[PBEsol+DMFT] La2CuO4 [Cmce]: largest long-lived d-shell local moment in the paramagnetic state = 0.794 μ_B, max. d-shell μ_inst = 0.919 μ_B
[BEEF-vdW] Zr₄C₂NO [P1̄] (remark: doubtful: it includes the strain energy of another functional's geometry): energy relative to the Cmmm ordering = -11.54 meV atom⁻¹